DFT results

O-vacancy defect with H and F added, near the a-SiO2/a-InGaZnO4 heterointerface, depth in a-InGaZnO4 = 1.3 Å, relative to interface 1 | HISS (remark: one site in one model; shallow levels aren't counted) | Fermi-level-independent charge state in the band gap of amorphous InGaZnO4: 2 e
oxygen vacancy with incorporated fluorine near the interface between amorphous Al2O3 and the amorphous InGaZnO4 beneath it, depth in a-InGaZnO4 = 1.6 Å, relative to interface 2 | HISS (remark: one site in one model; shallow levels aren't counted) | Fermi-level-independent charge state in the band gap of amorphous InGaZnO4: 1 e
interstitial H near the a-HfO2/a-InGaZnO4 interface, z = 1.0 Å into a-InGaZnO4 (z = 0 at interface 1), nearest bonded atoms 1 O at q = +1, 1 In and 1 Zn at q = -1 | r²SCAN (remark: one site in one model; shallow levels aren't counted) | Fermi-level-independent charge state in the band gap of amorphous InGaZnO4: 1 e